Calculated properties

formula, system, theory, remark, result
"bilayer GaSe (parallel, AbbA BccB → AbbA CaaC sliding)", "+4% in-plane biaxial strain, sites labeled bottom to top, uppercase for anions and lowercase for cations", optB86b-vdW, not checked against measurements, lattice parameter fixed to that of the isolated monolayer at the same strain 3.924 Å; change in the electrostatic potential step (top vacuum minus bottom vacuum) 26.0 mV; switchable 2D polarisation (half the magnitude of the change in vertical dipole per unit area) 0.115 pC/m; C11 component of the monolayer's 2D stiffness tensor 54.8 N/m; C12 component of the monolayer's 2D stiffness tensor 8.3 N/m
"two α-In2Se3-type Ga2Te3 layers, the upper one fourfold side up and the lower one fourfold side down, sliding from AbBcA BaCcB to AbBcA CbAaC stacking", "stacking written from the bottom layer up, anion sites capitalized", optB86b-vdW, "not checked against measurements; a layer's own planes slip at some shifts, so it may keep its form only by symmetry", lattice parameter fixed to that of the isolated monolayer 4.109 Å